Compound	Case	Theory	Remark	Mean effective coordination number of Ce	Mean bond length of Ce [Å]	Mean Bader charge of Ce [e]	Mean change in the bond vectors far from the dopants [Å]
slab model of the monoclinic HfO2 (-111) surface (P21/c, free-standing, 6 cation layers)	bare, doped with 1 Ce for Hf per 44 Å² cell, dopants in the second cation layer	r²SCAN+rVV10	not checked against measurements	6.7	2.242	2.39	0.01